Calculated properties

formula & case & theory & remark & result \\
\hline
a free-standing (101) film of 6 cation layers cut from anatase (I41/amd) TiO2 & 2×1 cell, bare, doped with 2 Ga for Ti and 1 O vacancy per 39 Å² cell, dopants in the second cation layer & LDA on r2SCAN+rVV10 geometries & not checked against measurements & solution energy (taking up β-Ga2O3 and giving off rutile TiO2) 0.926 eV per Ga; vacuum-level step change ΔΔE_vac (doped minus undoped, dopant side minus opposite side) -0.08 eV \\
free-standing ZrO2 slab (parent phase: monoclinic P21/c, orientation: (001), cation layers: 6) & p(2×1), clean surfaces, 2 substitutional Ga at Zr sites with 1 O vacancy per 54 Å² cell, dopants in the surface cation layer & r2SCAN on r2SCAN+rVV10 geometries & not checked against measurements & incorporation energy per Ga dopant from β-Ga2O3, with monoclinic ZrO2 as by-product 0.000 eV per Ga; vacuum-level step change ΔΔE_vac (doped minus undoped, dopant side minus opposite side) -0.03 eV \\
a free-standing (0001) film of 7 cation layers cut from wurtzite (P63mc) AlN & 2×2 cell, with 3 × (OH⁻ added on the positive face and H⁺ added on the negative face), doped with 1 Ga for Al per 33 Å² cell, dopants in the middle layers & one-shot HSE06 on r2SCAN+rVV10 orbitals and geometries & not checked against measurements & solution energy (taking up wurtzite GaN and giving off wurtzite AlN) 0.024 eV per Ga \\